vdW-DF3-opt1 run on trigonal Ti2S2SeTe (P3m1, trigonal) finished: ΔEf = -1.2 eV per atom